Calculated properties

LAK on r²SCAN geometries run on amorphous InGaZnO4 (cooled at 3 K/ps), O atom (bonded to 2 In and 1 Ga; 3.28 Å from the defect) at an O vacancy holding one H (charge -1; as H on metal; the missing O was bonded to 3 In; nearest metals In at 1.9 Å, In at 1.9 Å, In at 2.0 Å, Zn at 2.9 Å and Ga at 3.5 Å) (remark: such values missed their lab check; a learned potential made the glass; metals trap two of the electrons, and in HSE06 such forms are almost never as stable as charge +1; includes a lasting rearrangement of the glass) finished: nuclear quadrupole coupling constant C_Q of ¹⁷O = 4.96 MHz